- bare W(110) slab, surface W atom (bonded to 10 W, and to C and W of the adsorbate; level with the adsorbate-free surface's top heavy atom; one of 2 alike) beside the adsorbed product of the step W(CO)6 → W(CO)5* + CO*, areal coverage of 0.88 per square nanometer: RPBE ΔSCF on r2SCAN+rVV10 geometries (remark: its lab check passed, but had no case like this; the product may have lower forms) binding energy E_b of the tungsten 4f7/2 level with respect to the Fermi energy after calibration to one experimental line 31.18 eV, XPS chemical shift of W 4f7/2 from the substrate component -0.21 eV